DFT results

H₂O* + F* → HF* + OH* on Ir(100) by RPBE//rev-vdW-DF2 (remark: not checked against measurements) -> reaction energy (each species adsorbed separately) -0.12 eV
first transition state in the aqueous cleavage of the Si-O bond of Si(OSiH3)2(O⁻)-OSiH3 (a cluster model of SiO2 in an alkali) by acid hydrolysis with H3O⁺, 3 further explicit waters, etchant at 1 mol/L, associative path; at this point: Si-O forms by ωB97M-V/SMD//B3LYP-D4 -> Si-O Wiberg bond order (bond to the leaving group) 0.69, intrinsic atomic orbital charge on the central Si 1.88 e, intrinsic atomic orbital charge on the leaving O -1.02 e, Si-O Wiberg bond order (forming bond) 0.23
monoclinic hafnia, C(O)–Y(Hf), in its lowest form at each charge by DFT (r2SCAN) (remark: the supercell may bias an open shell's anisotropy; not checked against measurements) -> lowest principal value of the elastic dipole (positive if it expands the crystal) (charge 0) 6.4 eV, middle principal value of the elastic dipole (positive if it expands the crystal) (charge 0) 13.5 eV, highest principal value of the elastic dipole (positive if it expands the crystal) (charge 0) 20.9 eV
amorphous mixed oxide of indium, gallium and zinc in the atomic proportions 1:4:1, O atom (bonded to 2 Ga; to 3 Ga without the defect; 1.55 Å from the defect) at interstitial H (charge -1; as a hydroxyl; nearest metals Ga at 2.2 Å, Ga at 2.7 Å, Ga at 2.7 Å, Ga at 2.8 Å and In at 3.0 Å) by HSE06 on r²SCAN geometries (remark: such values missed their lab check; a learned potential made the glass; metals trap two of the electrons, and in HSE06 such forms are almost never as stable as charge +1; includes a lasting rearrangement of the glass) -> quadrupole coupling C_Q of ¹⁷O -4.39 MHz
non-crystalline In-Ga oxide of metal composition In:Ga = 3:1, O atom (bonded to 2 In and 1 Ga; to 3 In and 1 Ga without the defect; 3.08 Å from the defect) at an O vacancy with one H 2.3 Å away (charge -1; as H on metal; the missing O was bonded to 4 In; the metals nearest to the vacant site are Ga at 1.6 Å, In at 2.2 Å, In at 2.3 Å, In at 2.6 Å and In at 3.7 Å) by HSE06 on r²SCAN geometries (remark: such values missed their lab check; a learned potential made the glass; it may ionize in a larger cell; metals trap two of the electrons, and in HSE06 such forms are almost never as stable as charge +1) -> quadrupole coupling C_Q of ¹⁷O 3.74 MHz
amorphous Ga-Zn oxide (Ga:Zn = 2:1), Ga atom (neighbours O at 1.88, 1.93 and 1.97 Å; H at 1.84 Å; nearest metal Ga at 2.93 Å; 1.84 Å from the defect) with the most spin in its sphere at an O vacancy with one H 3.0 Å away (charge 0; as H on metal; the missing O was bonded to 2 Ga and 2 Zn; the metals nearest to the vacant site are Ga at 1.9 Å, Zn at 2.1 Å, Ga at 2.1 Å, Zn at 3.2 Å and Ga at 3.2 Å) by DFT (r2SCAN) (remark: not checked against measurements; a learned potential made the glass; this method's Ga and In couplings were 30 to 70% too small in two measured radicals; the isotropic part lacks core polarization; this form is never the stable one in HSE06) -> isotropic ⁶⁹Ga hyperfine coupling 2312 MHz, principal ⁶⁹Ga hyperfine value (smallest in size) 2244 MHz, principal ⁶⁹Ga hyperfine value (middle in size) 2249 MHz, principal ⁶⁹Ga hyperfine value (largest in size) 2444 MHz
Si-O bond breaking by F⁻ in the water-solvated Si(CH₃)(OH)₂-OSiH₃ cluster model of a low-dielectric-constant organosilicate, 6 further explicit waters, etchant at 1 mol/L, associative path by PBE0-D3(BJ)/SMD//B3LYP-D4 (remark: this method missed its lab check; the change with temperature is unreliable) -> log10 of the Eyring rate per bond in s⁻¹ (80 °C, 1 mol/L of etchant) 2.5
2H-molybdenum disulphide (P6₃/mmc, hexagonal), C(S) center, 2H polytype, at the measured lattice, charge -1, C3v symmetry, local vibrational mode: the 2nd highest of 2, mainly a stretch of Mo-C, degenerate by DFT (r2SCAN) -> share of the mode's kinetic energy (on the defect's C) 0.90, share of the mode's kinetic energy (on a Mo 2.04 Å from the defect's C) 0.04, angle of the motion from the c axis (for the defect's C) 42 degrees